{"compound": "B2 PuSe", "method": "HSE", "remark": "doubtful; without LO-TO splitting", "ω_max(Γ) [cm^-1]": 109}
{"compound": "CsRb3Gd4O8 (cesium rubidium gadolinium oxide)", "space_group": "R-3m", "method": "HSE12", "elastic stiffness constant C33 [GPa]": 142.7, "elastic stiffness constant C44 [GPa]": 27.66, "largest on-site spin moment [Bohr magnetons]": 6.954, "polycrystalline Poisson's ratio ν (Hill average)": 0.266, "polycrystalline longitudinal sound velocity [km/s]": 4.684, "vt (polycrystal) [km/s]": 2.646}